ordered HgS0.8Se0.2 in R3m | MACE-MPA-0 (machine-learned potential) | formation energy: -0.15 eV/atom
Lu1 O8 Ta2 Y1 in C2 | r2SCAN | formation energy: -3.54 eV/atom
Ag1 F6 Li2 in Cmmm | PBEsol | formation energy: -1.75 eV/atom
C2 P1 Ta1 in P3m1 | PBE+D3(BJ) | formation energy: 0.42 eV/atom
B1 LiCl | PET-MAD-S 1.6 (machine-learned potential) | formation energy: -2.08 eV/atom [expt.: formation enthalpy -408 kJ/mol (cubic)]
Co2 Fe3 Ni1 in Cmmm | PBEsol | formation energy: 0.02 eV/atom
K2Bi4S7 in C2/c | PBEsol | formation energy: -0.59 eV/atom
Nb1 O4 Y1 in P-4m2 | PBEsol | formation energy: -3.04 eV/atom